r2SCAN run on scandium(III) nitride (space group Fm-3m), mode I cleavage on (211), scandium and nitrogen in the top layer of each fracture surface, split between planes spaced 0.92 Å apart finished: decohesion energy without relaxation at a separation of 0.15 Å beyond the equilibrium interplanar spacing = 0.191 J/m2, decohesion energy without relaxation at a separation of 0.3 Å beyond the equilibrium interplanar spacing = 0.679 J/m2, decohesion energy without relaxation at a separation of 0.45 Å beyond the equilibrium interplanar spacing = 1.347 J/m2, decohesion energy without relaxation at a separation of 0.6 Å beyond the equilibrium interplanar spacing = 2.115 J/m2, decohesion energy without relaxation at a separation of 0.71 Å beyond the equilibrium interplanar spacing = 2.704 J/m2, decohesion energy without relaxation at a separation of 0.8 Å beyond the equilibrium interplanar spacing = 3.187 J/m2
r2SCAN run on titanium trialuminide (space group I4/mmm), mode I cleavage on (100), D0₂₂-type, symmetric mixed Ti/Al termination, interplanar spacing at the cut 1.91 Å (remark: r2SCAN probably overstates the clean faces' magnetism) finished: decohesion energy without relaxation at a separation of 0.15 Å beyond the equilibrium interplanar spacing = 0.092 J/m2, decohesion energy without relaxation at a separation of 0.3 Å beyond the equilibrium interplanar spacing = 0.327 J/m2, decohesion energy without relaxation at a separation of 0.45 Å beyond the equilibrium interplanar spacing = 0.650 J/m2, decohesion energy without relaxation at a separation of 0.6 Å beyond the equilibrium interplanar spacing = 1.021 J/m2, decohesion energy without relaxation at a separation of 0.67 Å beyond the equilibrium interplanar spacing = 1.200 J/m2, decohesion energy without relaxation at a separation of 0.8 Å beyond the equilibrium interplanar spacing = 1.531 J/m2
r2SCAN run on TiN (space group Fm-3m), cleavage through a sheet of F on N sites in the (100) plane, 2.79 F per nm² or 1 per 4 primitive cells of the plane, neutral cell, cut between atomic planes 2.12 Å apart, with Ti and N outermost on both sides finished: decohesion energy without relaxation at a separation of 2.2 Å beyond the equilibrium interplanar spacing = 3.041 J/m2, unrelaxed W_sep at large separation = 3.353 J/m2
r2SCAN run on copper (space group Fm-3m), cleavage along a (100) plane doped with Ru at Cu sites, 1 Ru per 4 primitive in-plane unit cells (planar density 3.92 × 10¹⁴ cm⁻²), electrically neutral cell, fracture plane between layers initially 1.79 Å apart finished: decohesion energy without relaxation at a separation of 2.2 Å beyond the equilibrium interplanar spacing = 3.498 J/m2, unrelaxed W_sep at large separation = 3.845 J/m2
r2SCAN run on CoSi2 (space group Fm-3m), cleavage through a sheet of O on Si sites in the (111) plane, fluorite-type structure, 2.05 O per nm² or 1 per 4 primitive cells of the plane, neutral cell, cut between atomic planes 1.53 Å apart, with Si outermost on both sides (remark: r2SCAN probably overstates the clean faces' magnetism) finished: decohesion energy without relaxation at a separation of 0.25 Å beyond the equilibrium interplanar spacing = 0.334 J/m2, decohesion energy without relaxation at a separation of 0.45 Å beyond the equilibrium interplanar spacing = 0.823 J/m2, decohesion energy without relaxation at a separation of 0.65 Å beyond the equilibrium interplanar spacing = 1.314 J/m2, decohesion energy without relaxation at a separation of 0.9 Å beyond the equilibrium interplanar spacing = 1.810 J/m2, decohesion energy without relaxation at a separation of 1.4 Å beyond the equilibrium interplanar spacing = 2.404 J/m2, decohesion energy without relaxation at a separation of 2.2 Å beyond the equilibrium interplanar spacing = 2.772 J/m2